With r²SCAN+U, we obtain for BaFe2O4 (Cmc21) a magnetic moment of 0.00 μB/atom.
Calculations on MnWP2O8 (P2_1/m) with r²SCAN+U yield a magnetic moment of 0.00 μB/atom.
With r²SCAN+rVV10, we obtain for Sn2In3Au4Sb (P3m1) a magnetic moment of 0.00 μB/atom.
With r²SCAN, we obtain for Bi2BaO6 (P-31m) a magnetic moment of 0.00 μB/atom.